formula & symmetry & theory & incompressibility [GPa] \\
\hline
zinc beryllium telluride Zn2Be3Te5 & P2_1, #4 & r2SCAN & 55 \\
Nb3Au intermetallic & P4/nmm, #129 & PBEsol & 191 \\
ordered Mg0.25Hg0.5Cd0.25Te & I-42m, #121 & r2SCAN+rVV10 & 42 \\
YScSn intermetallic & I4/mmm, #139 & PBEsol & 69 \\